Calculated properties

OH/H$_2$O-terminated GaN(0001) (3:1, one ligand on every top Ga) after HF adsorption at 3.8 nm⁻², removal of one surface atom as GaF3(g), 1.05 nm^2 surface supercell / HSE06//r2SCAN+rVV10 (remark: not checked against measurements; a rebuilt layer, which a real surface needn't reach; an upper bound; the polar slab has an unscreened field; the starting surface has a lower form) / E$_{rem}$, lowest value among the sites found, any ligands sourced from the surface 3.45 eV
Ir(111), with a quarter layer of O in fcc hollows (2×2), after adsorbing 11.8 F per nm², removal of one surface atom as IrF6(g), 1.02 nm² cell / rev-vdW-DF2//r2SCAN+rVV10 (remark: not checked against measurements; a rebuilt layer, which a real surface needn't reach; an upper bound; r2SCAN+rVV10's magnetism here may be an artefact) / E$_{rem}$, lowest value among the sites found, any ligands sourced from the surface 2.39 eV
bare GaAs(110) following fluorine adsorption, 17.7 × 10¹⁴ cm⁻² F added, removal of one surface atom as GaF(g), 1.35 nm^2 surface supercell / rev-vdW-DF2//r2SCAN+rVV10 (remark: not checked against measurements; a rebuilt layer, which a real surface needn't reach; an upper bound) / E$_{rem}$, lowest value among the sites found, any ligands sourced from the surface 3.52 eV
initially bare Au(100), after adsorbing 3.0 Cl per nm², removal of one surface atom as AuCl(g), 1.34 nm² cell / rev-vdW-DF2//r2SCAN+rVV10 (remark: not checked against measurements; an upper bound) / E$_{rem}$, lowest value among the sites found, any ligands sourced from the surface 3.32 eV
bare In$_{0.5}$Ga$_{0.5}$As(110) following chlorine adsorption, 2.7 × 10¹⁴ cm⁻² Cl added, removal of one surface atom as AsCl3(g), 1.46 nm^2 surface supercell / rev-vdW-DF2//r2SCAN+rVV10 (remark: not checked against measurements; a rebuilt layer, which a real surface needn't reach; an upper bound; the alloy is an ordered stand-in) / E$_{rem}$, lowest value among the sites found, any ligands sourced from the surface 3.50 eV
Ge(100) 2×1 with both atoms of every dimer bearing one H, and F in place of 0.8 H per nm², removal of one surface atom as GeF(g), 1.28 nm^2 surface supercell / r2SCAN+rVV10 (remark: not checked against measurements; an upper bound) / E$_{rem}$, lowest value among the sites found, any ligands sourced from the surface 5.04 eV